| compound | space group | case | method | remark | result |
|---|---|---|---|---|---|
| RbTl₄Cl₅ | #71 | - | r2SCAN+rVV10 | has imaginary modes | phonon ω_min (imaginary modes negative) -20 cm^-1; max. phonon frequency 176 cm^-1; zone-center wavenumber ν_LO of the highest longitudinal mode 176 cm^-1 |
| CaMg5Se6 | C2/m | at 300 K | r²SCAN | - | lattice heat conductivity 3.6 W/m-K; lattice thermal conductivity κ_pure of isotopically pure material 3.6 W/m-K; lattice thermal conductivity including grain-boundary scattering (100 nm grains) 2.5 W/m-K; lattice component of thermal diffusivity 1.9 mm²/s; C_V 1.83 MJ/(m³ K); anharmonic linewidth/frequency (heat-capacity-weighted, %) 3.7 |
| Ca3HfZr2N6 | C2/m | - | r2SCAN+SOC | The undoped crystal's own electrons and holes change the coefficient by 10 μV/K or more up to 10¹⁸ per cm³ at 900 K, and the second set's often at heavier doping and lower temperature too. Those values hang on the gap, and on giving electrons and holes the same relaxation time. r2SCAN usually makes a gap too narrow. HSE06 gives these bands a gap of 1.38 eV | S (undoped, τ ∝ 1/DOS, 600 K) -209 uV/K; S (undoped, τ ∝ 1/DOS, 900 K) -221 uV/K |
| KCu2Se2 | I4/mmm | - | r²SCAN | - | heat of formation -0.65 eV per atom |